Hg₈SSe₇ [P3m1] / Stillinger-Weber (force field) / lowest zone-center optical phonon frequency (negative if imaginary) 17.01 cm^-1
InHf₃C [Cmcm] / GGA-PBEsol / electronic density of states near the Fermi level (within about 0.2 eV) 0.554 states/eV per atom
ZnCu₂GeTe₄ [Aem2] / HSE (remark: doubtful: it includes the strain energy of another functional's geometry) / energy relative to the I-4 ordering 64.25 meV atom⁻¹
TaMo3 [Immm], -2% uniaxial strain along [001] / r²SCAN / average volume per atom 16.1 Å³ per atom
TiO2 [Ama2], on the lattice of GeO2 / GGA-PBEsol / hole effective mass mh* harmonically averaged over directions 2.445 m_0 / median photon energy hν for optical transitions 6.710 eV; vs experimental value: unstrained TiO2 (anatase, I41/amd): hole mass = 0.8 m_e
Zn₂Au₂Ca₃Sb₄ [P-3m1], -2.4% biaxial strain parallel to (0001) / GGA-PBEsol / electronic density of states near the Fermi level (within about 0.4 eV) 0.170 states/eV per atom / total energy per atom referenced to zero strain 13.98 meV atom⁻¹ / average of the two in-plane principal stresses (tension taken as positive) -3.720 GPa
Heusler AlCo₂Zr, lattice fixed to that of ZrCo₂Ga / GGA-PBEsol / mean nearest-neighbor separation 2.588 Å / mean Al-site bond distance (CN = 8) 2.588 Å
GaHg₂NaS₄ [P1] / GGA-PBEsol / me* 0.10 m_0
AuLaO₂ [Pnnm], +1% biaxial strain parallel to (010) / GGA-PBEsol / average volume per atom 16.8 Å³ per atom
VMo2TaSe8 [P3m1] / LDA / magnetic moment per atom 0.06 μB/atom
GaAlCr₄ [P4/nmm] / GGA-PBEsol / average volume per atom 12.1 Å³ per atom
NaCs₂P [P6₃/mmc] / B1WC / calculated band gap 1.25 eV